Crystal  Space group  Theory  K<sub>0</sub> [GPa]
HgCaGe  #62  r2SCAN+rVV10  59
PdFeBaAs<sub>2</sub>  #156  DFT (r2SCAN)  68
Cr<sub>2</sub>CAs  #194  DFT (r2SCAN)  168
TaTi<sub>2</sub>CN<sub>2</sub>  #71  DFT (r2SCAN)  300
V<sub>2</sub>Sr<sub>2</sub>O<sub>5</sub>  #62  r2SCAN+U  128
IrNi<sub>2</sub>O<sub>4</sub>  #71  r2SCAN+U  151
Ni<sub>4</sub>BaO<sub>8</sub>  #166  r2SCAN+U  98
Ti<sub>2</sub>KF<sub>7</sub>  #139  r2SCAN+U  54
V<sub>3</sub>BrF<sub>7</sub>  #131  r2SCAN+U  53
Sc<sub>2</sub>FeMnO<sub>6</sub>  #160  r2SCAN+U  191
Y8MnFe4Sc2GaO24  #14  DFT (r2SCAN)  187
Sb<sub>2</sub>Po<sub>2</sub>Se  #166  r2SCAN+D4  32